Computed values

Crystal, Symmetry, Theory, Result
C11H11N5O7, #2, r²SCAN+rVV10, E above hull 494 meV/atom; E_coh 4.70 eV/atom; density 1.66 g/cm³
ScY3Sb2, #72, r²SCAN+rVV10, number of electrons in occupied 5p states per Sb atom 3.8; band center ε_5p − EF of occupied Sb states -3.21 eV